DFT results

formula  symmetry  system  functional  remark  result
MgCuAl2  Cmcm  slab: large  RPBE  -  RPBE ΔE_ads(*Cl) -1.70 eV; ΔE_OH* (RPBE) -1.44 eV; Cl adsorption energy minus OH adsorption energy (RPBE) -0.26 eV
(0001)-oriented trigonal Be₃Cu₂₈Ge₅ surface  P31m  -  RPBE  relaxed again to a volume 13% larger than its try's  RPBE ΔE_ads(*Cl) -1.21 eV; ΔE_OH* (RPBE) -1.55 eV; Cl adsorption energy minus OH adsorption energy (RPBE) 0.34 eV
Co2Si-type dinickel germanide  -  slab: large  RPBE  -  RPBE ΔE_ads(*Cl) -0.80 eV
Hf2ReZn  Fm-3m  (111) surface  RPBE  -  RPBE ΔE_ads(*Cl) -2.05 eV; ΔE_OH* (RPBE) -1.51 eV; Cl adsorption energy minus OH adsorption energy (RPBE) -0.53 eV
Mg3AgB4  P-6m2  (0001) surface  RPBE  -  RPBE ΔE_ads(*Cl) -1.80 eV; ΔE_OH* (RPBE) -1.58 eV; Cl adsorption energy minus OH adsorption energy (RPBE) -0.22 eV
(0001)-oriented trigonal V₂Mg₂C surface  P-3m1  slab: large  RPBE  relaxed again to a volume 9% larger than its try's  RPBE ΔE_ads(*Cl) -1.75 eV; ΔE_OH* (RPBE) -1.47 eV; Cl adsorption energy minus OH adsorption energy (RPBE) -0.28 eV
(0001)-oriented hexagonal Pd₂Ba₃ surface  P6₃/mmc  -  RPBE  relaxed again to a volume 9% larger than its try's  RPBE ΔE_ads(*Cl) -2.53 eV
(0001)-oriented trigonal Al₂MgGe₂ surface  P-3m1  slab: large  RPBE  -  RPBE ΔE_ads(*Cl) -2.21 eV; ΔE_OH* (RPBE) -1.68 eV; Cl adsorption energy minus OH adsorption energy (RPBE) -0.53 eV
Mg32Hf4BiN3  P-3m1  (0001) surface  RPBE  -  RPBE ΔE_ads(*Cl) -0.56 eV; ΔE_OH* (RPBE) -1.09 eV; Cl adsorption energy minus OH adsorption energy (RPBE) 0.53 eV
(001)-oriented orthorhombic Ga₂RuMg₃ surface  Immm  -  RPBE  -  RPBE ΔE_ads(*Cl) -1.42 eV
(010)-oriented orthorhombic SnNi₆Sb surface  Pmm2  slab: large  RPBE  -  RPBE ΔE_ads(*Cl) -0.99 eV
Mg8Ag7Bi  P4/mmm  (001) surface  RPBE  -  RPBE ΔE_ads(*Cl) -0.28 eV; ΔE_OH* (RPBE) -0.18 eV; Cl adsorption energy minus OH adsorption energy (RPBE) -0.10 eV